Calculated properties

Sc2NiB2 (P-6m2) by r2SCAN => density ρ 4.47 g/cm^3, crystal binding energy relative to isolated atoms 5.55 eV/atom, N(EF) 0.47 per eV per atom
Ti3Nb3HgIn (R3, No. 146) by PBEsol => net magnetic moment μ 0.0 μ_B/atom
TiMo (P4/nmm, No. 129) by r2SCAN => volume per atom 16 Å³/atom
BiAuO2 (C2/m, No. 12) by r2SCAN (remark: without LO-TO splitting) => top zone-centre optical mode 633 cm^-1
K4HfTiO6 (Cm, No. 8) by r2SCAN => formation energy from the elements -2.7 eV/atom
Li2ScIO6 (R3, No. 146) by r2SCAN => volume per atom 10 Å³/atom
BaRhIrP2 (I-4m2) by r2SCAN => formation energy from the elements -1.1 eV/atom
Na3Al3(BO3)4 (F-43c, No. 219) by r2SCAN (remark: without LO-TO splitting) => top zone-centre optical mode 1396 cm^-1
Bi2Se3 (bismuth selenide) (C2/c, No. 15) by r2SCAN+rVV10 => net magnetic moment μ 0.0 μ_B/atom
RbScCl2F2 (P4/mmm) by r2SCAN => low-frequency dielectric constant 7
U3ZrSb5 (P63/mcm, No. 193) by r2SCAN+rVV10 => calculated bandgap 0.0 eV
Cu4PS (P4/mmm, No. 123) by a learned potential, at 300 K with vibrations, on a structure that the potential relaxed and DFT didn't => vibrationally corrected equilibrium volume at 300 K (machine learning interatomic potential) 14.19 Å³/atom